Calculated properties

At the HSE06 on r2SCAN geometries level, interstitial sodium atom at an I₁-type stacking fault on (0001) in indium nitride InN (space group P6$_3$mc, hexagonal) (in the q = +1 charge state) (remark: not checked against measurements) shows a segregation energy (on the lowest site in the fault, negative if bound, from the side of the polar fault on which the guest's energy is lower) of 0.248 eV and a segregation energy (on the lowest site near the fault, negative if bound, from the side of the polar fault on which the guest's energy is lower) of -0.005 eV.
At the PBEsol on r2SCAN geometries level, manganese replacing platinum at the intrinsic stacking fault on the (111) plane in Pt (space group Fm-3m, cubic) (remark: not checked against measurements) shows a segregation energy (on the site nearest the fault plane, negative if bound) of 0.011 eV and a segregation energy (on the lowest site near the fault, negative if bound) of -0.037 eV.
At the DFT (r2SCAN) level, Zn-site Ag at the (11-20) prism-plane stacking fault in zinc oxide ZnO (space group P6$_3$mc, hexagonal) (shift vector 1/2[1-101], supercell charge -1) (remark: not checked against measurements) shows a segregation energy (on the site nearest the fault plane, negative if bound) of -0.366 eV.
At the RPBE on r2SCAN geometries level, interstitial nitrogen at a coherent (10-12) twin boundary in Ru (space group P6$_3$/mmc, hexagonal) (remark: not checked against measurements) shows a segregation energy (on the lowest site in the fault, negative if bound) of -0.995 eV.
According to PBEsol on r2SCAN geometries, substitutional Mn on the Ru sublattice at an anti-phase boundary on (112) in Ru-Al compound RuAl (space group Pm-3m, cubic) (fault vector 1/2[11-1], slid laterally off the ideal configuration) (remark: not checked against measurements; this method finds another magnetic state) has a segregation energy (on the site nearest the fault plane, negative if bound) of -0.352 eV.
At the HSE06 on r2SCAN geometries (VASP) level, substitutional As on the Si site at the (4,1) stacking fault on the (0001) plane in SiC (space group P6$_3$mc, hexagonal) (polytype 4H, Zhdanov numbers along the outward normal of the Si face, net charge +1) (remark: not checked against measurements; uncertain by about 0.005 eV from the potential step across the fault) shows a segregation energy (on the site nearest the fault plane, negative if bound, from the bulk's cubic site, from the side of the polar fault on which the guest's energy is lower) of 0.092 eV and a segregation energy (on the lowest site near the fault, negative if bound, from the bulk's cubic site, from the side of the polar fault on which the guest's energy is lower) of -0.005 eV.
According to PBEsol on r2SCAN geometries, P on W's site at the top of the slip by 1/2[1-11] on (110) in W (space group Im-3m) (remark: not checked against measurements) has a segregation energy (on the site nearest the fault plane, negative if bound) of -1.133 eV.
At the PBEsol on rescaled r2SCAN geometries (VASP) level, scandium on a silicon site at a coherent twin boundary (CTB) on (111) in Si (space group Fd-3m, cubic) (in the q = -1 charge state) (remark: not checked against measurements; a lower structure may be missing) shows a segregation energy (on the site nearest the fault plane, negative if bound) of -0.028 eV and a segregation energy (on the lowest site near the fault, negative if bound) of -0.358 eV.
At the HSE06 on r2SCAN geometries level, iron replacing gallium at the intrinsic stacking fault on the (111) plane in gallium antimonide GaSb (space group F-43m, cubic) (in the q = 0 charge state) (remark: not checked against measurements; the cell has little or no gap) shows a segregation energy (on the site nearest the fault plane, negative if bound) of -0.059 eV.
According to RPBE on r2SCAN geometries, substitutional Zn solute on the Re site at the (0001) deformation fault (I2) in Re (space group P6$_3$/mmc, hexagonal) (remark: not checked against measurements; the reference site may not be converged) has a segregation energy (on the site nearest the fault plane, negative if bound) of 0.104 eV and a segregation energy (on the lowest site near the fault, negative if bound) of -0.004 eV.
At the r2SCAN+rVV10 on rescaled rev-vdW-DF2 geometries level, W in place of one Si atom 1.4 Å below the Si-terminated MnP-type RhSi(011) surface (axes b < a < c) (remark: the same calculation in rev-vdW-DF2 missed its lab check on pure metals; a whole plane shifted sideways, so it may depend on the slab's size; reference state: a whole plane shifted sideways, so it may depend on the slab's size) shows a segregation energy (from the like site 4.2 Å deep, negative if this site is favored) of -0.18 eV.
According to PBEsol on rescaled r2SCAN geometries (VASP), selenium on a phosphorus site at a coherent twin boundary (CTB) on (111) in gallium phosphide GaP (space group F-43m, cubic) (rotational twin, charge state +1) (remark: not checked against measurements; uncertain by about 0.005 eV from the potential step across the fault) has a segregation energy (on the site nearest the fault plane, negative if bound, from the side of the polar fault on which the guest's energy is lower) of -0.024 eV.
According to RPBE on r2SCAN geometries, substitutional As solute on the Zr site at the (0001) deformation fault (I2) in Zr (space group P6$_3$/mmc, hexagonal) (remark: not checked against measurements) has a segregation energy (on the site nearest the fault plane, negative if bound) of -0.424 eV.
At the HSE06 on r2SCAN geometries level, magnesium replacing aluminum at the intrinsic stacking fault on the (111) plane in aluminum arsenide AlAs (space group F-43m, cubic) (in the q = -1 charge state) (remark: not checked against measurements) shows a segregation energy (on the site nearest the fault plane, negative if bound, from the side of the polar fault on which the guest's energy is lower) of -0.011 eV and a segregation energy (on the lowest site near the fault, negative if bound, from the side of the polar fault on which the guest's energy is lower) of -0.019 eV.
At the r2SCAN (VASP) level, Y on In's site at the intrinsic stacking fault on (111) in InSb (space group F-43m) (charge 0) (remark: not checked against measurements) shows a segregation energy (on the site nearest the fault plane, negative if bound) of -0.110 eV and a change in the fault energy per 1% of sites (of the In sites, estimated for a dilute random solution) of -1.8 mJ/m².
According to HSE06 on r2SCAN geometries (VASP), scandium replacing indium at the intrinsic stacking fault on the (111) plane in indium arsenide InAs (space group F-43m, cubic) (in the q = 0 charge state) (remark: not checked against measurements) has a segregation energy (on the site nearest the fault plane, negative if bound) of -0.064 eV.
At the HSE06 on r2SCAN geometries level, antimony on a tellurium site at a coherent twin boundary (CTB) on (111) in zinc telluride ZnTe (space group F-43m, cubic) (rotational twin, charge state -1) (remark: not checked against measurements) shows a segregation energy (on the site nearest the fault plane, negative if bound, from the side of the polar fault on which the guest's energy is lower) of 0.011 eV and a segregation energy (on the lowest site near the fault, negative if bound, from the side of the polar fault on which the guest's energy is lower) of 0.000 eV.
According to BEEF-vdW on rescaled rev-vdW-DF2 geometries, one S atom filling a single Si vacancy in the top atomic layer of the Si-terminated (011) facet of IrSi (axes chosen so that b < a < c) (remark: the same calculation in rev-vdW-DF2 missed its lab check on pure metals; reference state: a whole plane shifted sideways, so it may depend on the slab's size) has a segregation energy (from the like site 4.5 Å deep, negative if this site is favored) of -1.68 eV.
At the r2SCAN+rVV10 on rescaled rev-vdW-DF2 geometries level, N in place of one Ti atom 0.2 Å below the TiN(100) surface (N relaxes off the site) (remark: the same calculation in rev-vdW-DF2 missed its lab check on pure metals; metastable, as the impurity lies over 1 eV lower away from the site; reference state: run without spin, though it may be magnetic) shows a segregation energy (from the like site 4.2 Å deep, negative if this site is favored) of -0.79 eV.
At the DFT (r2SCAN) level, Zr substituting for Sc at the (111) superlattice intrinsic stacking fault (SISF) in Al-Sc compound Al$_3$Sc (space group Pm-3m, cubic) (R = 1/3[-1-12]) (remark: not checked against measurements) shows a segregation energy (on the site nearest the fault plane, negative if bound) of 0.104 eV, a segregation energy (on the lowest site near the fault, negative if bound) of 0.021 eV and a change in the fault energy per 1% of sites (estimated for a dilute random solution) of 1.7 mJ/m².
According to DFT (r2SCAN), Si on Mo's site at the top of the slip by 1/2[1-11] on (110) in Mo (space group Im-3m) (remark: not checked against measurements) has a segregation energy (on the site nearest the fault plane, negative if bound) of -0.635 eV and a change in the fault energy per 1% of sites (estimated for a dilute random solution) of -25.7 mJ/m².
At the DFT (r2SCAN) level, In substituting for Cu at the unstable stacking fault for 1/6[11-2] slip on (111) in Cu (space group Fm-3m, cubic) (remark: not checked against measurements) shows a segregation energy (on the site nearest the fault plane, negative if bound) of -0.119 eV and a change in the fault energy per 1% of sites (estimated for a dilute random solution) of -5.7 mJ/m².
At the HSE06 on r2SCAN geometries level, N-site O at the (0001) ESF in gallium nitride GaN (space group P6$_3$mc, hexagonal) (in the q = +1 charge state) (remark: not checked against measurements) shows a segregation energy (on the site nearest the fault plane, negative if bound, from the side of the polar fault on which the guest's energy is lower) of 0.181 eV and a segregation energy (on the lowest site near the fault, negative if bound, from the side of the polar fault on which the guest's energy is lower) of -0.006 eV.
According to DFT (r2SCAN), substitutional Zr solute on the Os site at the (0001) deformation fault (I2) in Os (space group P6$_3$/mmc, hexagonal) (remark: not checked against measurements) has a segregation energy (on the site nearest the fault plane, negative if bound) of -0.715 eV.